{"formula": "Sc4HfAl2", "sg": "R-3m", "xc": "r²SCAN", "theoretical band gap [eV]": 0.00}
{"formula": "CsIBr2", "sg": "R-3m", "xc": "DSH", "theoretical band gap [eV]": 4.03}
{"formula": "Ga2STe2(100) slab", "sg": "Imm2", "case": "6.2 Å thick", "xc": "HSE", "theoretical band gap [eV]": 2.27}
{"formula": "MgNi2Al", "sg": "Fm-3m", "xc": "BLYP", "theoretical band gap [eV]": 0.00}
{"formula": "ScAuCuGa", "sg": "F-43m", "xc": "HSE", "theoretical band gap [eV]": 0.00}
{"formula": "CaPbTeS", "sg": "P4/mmm", "xc": "r²SCAN", "theoretical band gap [eV]": 1.07}
{"formula": "Sc2TaCo3", "sg": "P4/mmm", "xc": "HSE", "remark": "doubtful: the cell isn't fully relaxed", "theoretical band gap [eV]": 0.00}
{"formula": "Al3PAs2", "sg": "P63mc", "xc": "HSE", "theoretical band gap [eV]": 2.32}
{"formula": "CaPdBi(100) slab", "sg": "Pnma", "case": "11.1 Å thick", "xc": "HSE", "theoretical band gap [eV]": 0.00}
{"formula": "MgZrO3 (magnesium zirconium trioxide)", "sg": "R-3", "case": "(0001) slab, 9.4 Å thick", "xc": "HISS", "theoretical band gap [eV]": 6.54}
{"formula": "Ti2ZnGe3", "case": "(110) slab, thickness ≈ 8 Å, indices referred to the ordered cell", "xc": "HSE", "theoretical band gap [eV]": 0.00}
{"formula": "Zr4ZnGaC2", "sg": "P-6m2", "case": "(11-20) surface, 8.2 Å film", "xc": "r²SCAN", "theoretical band gap [eV]": 0.00}